Computed values

Si(111) terminated with 1 ML H (one per top Si atom) and loaded with 2.6 HCl/nm², 1.15 nm² slab cell
functional: r2SCAN+rVV10
remark: a rebuilt layer, which a real surface needn't reach; this method missed its lab check on level shifts
shift of the vacuum level from the unmodified surface (against the potential deep in the slab): 0.38 eV

restructured pre-fluorinated m-HfO2(-111) carrying F, after O-to-F exchange of 1.5 O nm⁻² at 2 F per O removed, 1.31 nm² slab cell
functional: rev-vdW-DF2//r2SCAN+rVV10
remark: a rebuilt layer, which a real surface needn't reach
shift of the vacuum level from the unmodified surface (against the potential deep in the slab): 0.23 eV

AlN(10-10) slab, initially bare, with F surface coverage of 19.4 atoms per square nanometre, 0.93 nm² slab cell
functional: HSE06//r2SCAN+rVV10
remark: a rebuilt layer, which a real surface needn't reach
shift of the vacuum level from the unmodified surface (against the potential deep in the slab): 2.42 eV

TiO2(110) (rutile, initially clean) + 3.5 HF(ads) per nm², 1.15 nm² slab cell
functional: rev-vdW-DF2//r2SCAN+rVV10
remark: a rebuilt layer, which a real surface needn't reach; sensitive to the slab's thickness
shift of the vacuum level from the unmodified surface (against the potential deep in the slab): 0.03 eV

HF/β-Si3N4(10-10) (4.5 molecules nm⁻² adsorbed on the clean surface), 1.32 nm² slab cell
functional: RPBE//r2SCAN+rVV10
remark: a rebuilt layer, which a real surface needn't reach
shift of the vacuum level from the unmodified surface (against the potential deep in the slab): -0.30 eV

rearranged clean β-Ga2O3(010) + 2.9 adsorbed HBr per nm², 1.37 nm² slab cell
functional: HSE06//r2SCAN+rVV10
shift of the vacuum level from the unmodified surface (against the potential deep in the slab): -0.07 eV

fluorine-modified In2O3(111) (bixbyite, bare starting surface, 0.6 substitutions/nm², each replacing one O with 2 F), 1.78 nm² slab cell
functional: HSE06//r2SCAN+rVV10
shift of the vacuum level from the unmodified surface (against the potential deep in the slab): 0.14 eV

rearranged configuration of the OH-covered amorphous Al2O3 surface after exchange of 0.9 OH groups per nm² for F, 1.11 nm² slab cell
functional: RPBE//r2SCAN+rVV10
remark: one patch of a glass that a learned potential made
shift of the vacuum level from the unmodified surface (against the potential deep in the slab): 0.17 eV